Simulation summary

Within BLYP, ZrTaCSn (P3m1) (P3m1 order with 33% unlike pairs) (remark: doubtful: it includes the strain energy of another functional's geometry) is found to have a total energy with respect to the P-3m1-ordered phase of 9.202 meV atom⁻¹. Within SCAN+rVV10, LiScTe2 (Imm2) (remark: doubtful: it includes the strain energy of another functional's geometry) is found to have a total energy with respect to the P-3m1-ordered phase of 40.94 meV atom⁻¹.